First-principles data

Task: estimate the r²SCAN result for Sn₃AgPd₅ in P6₃/mcm, No. 193.
Answer: calculated energy band gap 0.0 eV

Task: estimate the r2SCAN+rVV10 result for BiIn₂Pt₃ in P6/mmm, No. 191.
Answer: total magnetic moment per atom 0.0 μB per atom

Task: estimate the r²SCAN result for Ti₃HfBa₄O₁₂ in I4mm, No. 107.
Answer: formation energy from the elements -3.5 eV atom⁻¹

Q: What does r²SCAN give for the (100) surface of Ti4Cd2O in C2/m?
A: The work function is 4.3 eV.

Q: What does GW (G₀W₀@HSE06) give for Y₁₆SiC₇S₈ in P-1, No. 2 (start: HSE06)?
A: The calculated energy band gap is 0.2 eV.

Task: estimate the HSEsol result for Ti₈Ca₇GeTe₈O₄₈ in P312, No. 149.
Answer: calculated energy band gap 3.1 eV

Task: estimate the r²SCAN result for SnIn₄Se₄ in Pa-3, No. 205.
Answer: compression modulus 27 GPa

Q: What does r2SCAN+rVV10 give for AlZnPS in Pmn2₁, No. 31?
A: The compression modulus is 84 GPa.